When GaVO4 in Cmcm is calculated with r2SCAN meta-GGA, the magnetic moment is 0.00 μ_B/atom. When LiGaTeS in Pna2_1 (temperature: 600, bands: hse06, carriers: electrons, doping: 19) is calculated with r2SCAN's bands fitted to HSE06's (with spin-orbit coupling), the HSE06 band gap of the underlying bands, including spin–orbit coupling is 2.96 eV.